[DFT (r2SCAN)] MnFe2Ni (R-3m), (11-20) slab, 7.3 Å film (remark: doubtful): surface formation energy = 2.04 J m⁻²
[r2SCAN+D3(BJ)-ATM] ordered Cd1.5Zn0.5SnO4 (Imm2), Zn_Cd⁰ (4-fold site), 28-atom cell, from the pure elements: E_f = -0.45 eV
[DFT-PBEsol] uranium nitride chloride (UNCl) (P4/nmm), Se_Cl, 25% Se: a-axis lattice constant = 3.805 Å, cell parameter along the c axis = 6.923 Å, average distance from the dopant site to its 13 nearest neighbors = 3.163 Å, ΔV/V (per-atom volumes) = -1.194 %
[hybrid DFT (HSE06)] CuZnCr4S8 (I-4m2), neutral Cu interstitial, 28-atom cell: DOS within ~0.4 eV of EF = 0.171 states/eV per atom, spin polarization near the Fermi level = 67.41 %, total spin magnetic moment of the cell = 23.03 μB, largest atomic spin magnetic moment = 2.945 μB
[HISS] Mn3Al9Ga (Cc), far pair: DOS within ~0.4 eV of EF = 0.302 states/eV per atom, spin polarization near the Fermi level = -2.66 %, total spin magnetic moment of the cell = 17.36 μB, largest atomic spin magnetic moment = 3.389 μB
[DFT (r2SCAN)] Sr2BeP2 (Cmc21), Be_i⁰, 30-atom cell: theoretical width of the largest electronic gap close to EF = 0.268 eV, theoretical highest occupied to lowest unoccupied eigenvalue gap = 0.000 eV
[HSE03+SOC] ZrSe2I2 (C2/m), sheet, 1 layer: E_vac − E_VBM = 6.07 eV
[DFT-PBEsol] Ti4InN2S (P-6m2), V_S⁰, 32-atom cell: DOS within ~0.4 eV of EF = 0.549 states/eV per atom
[PET-OMat-S (machine-learned potential)] chalcopyrite CGSe, Na_Cu, 1 in 8: substitution energy = -0.97 eV
[DFT-PBEsol] AuCu7Sn8 (P-3m1), V_Sn⁰ (site 2 of 4), 48-atom cell: DOS within ~0.4 eV of EF = 0.343 states/eV per atom
[DFT-PBEsol] RhCo3Ir5 (Imm2) (remark: doubtful): magnetic moment per atom = 0.12 μ_B/atom
[hybrid DFT (HSE06)] Sc5SeS5 (C2/m), (100) slab, 5.5 Å film: work function Φ = 3.27 eV
[PET-OMAD-S (machine-learned potential)] SnGe5Si2 (P3m1), Ga substituting for Si (site 4 of 4), 1 in 12: substitution energy = -0.08 eV
[hybrid DFT (HSE06)] Ru2RhCoAl4 (R3m), (11-20) slab, 8.3 Å film: theoretical band gap = 0.00 eV
[SOGGA] Zr2NbPd (P4/mmm), neutral Nb-on-Pd antisite, 32-atom cell, from the pure elements (remark: doubtful: it includes the strain energy of another functional's geometry): E_f = 1.80 eV
[DFT (r2SCAN)] Sc3ZrPd2 (P4/mmm), (101) slab, 12.6 Å film: mean nearest-neighbour (NN) spacing = 2.829 Å, extent of the slab's atomic coordinates along the surface normal = 11.23 Å, minimum distance between any two atoms = 2.661 Å